1. tetragonal Ca2RhIr3Sb4 [No. 115]: r²SCAN 5p-projected electron count per Sb site in the occupied bands 3.5, antimony 5p band centre (filled states only, Fermi level at zero) -4.30 eV
2. tetragonal Mg2PtIn8 [No. 123]: r²SCAN bare intraband plasma frequency ħω_p 6.74 eV, lowest principal unscreened plasma frequency 5.78 eV, lowest plasmon frequency 11.71 eV, −Re(ε)/Im(ε) at a wavelength of 633 nm 1.5, solar-weighted absorptance of an optically thick sample 16 %, daylight transmission at 10 nm thickness 14 %